Calculated properties

[DFT (PBE)] ZnNiIn4O8 (space group F-43m) (remark: doubtful: it includes the strain energy of another functional's geometry): energy of mixing from ZnIn2O4 and NiIn2O4 in the Fd-3m structure = -0.288 meV/atom